Computed values

## Mg2Cd5Te7 [Imm2]
DFT (PBEsol) results
Debye temperature Θ_D from the average sound velocity: 164.3 K